Simulation summary

[DFT (r2SCAN)] ZrV₂B₂ (zirconium vanadium boride) (I4/mmm), substitutional Nb impurity at the vanadium site (Nb_V), 1/10 substitution: ΔE_sub = 0.68 eV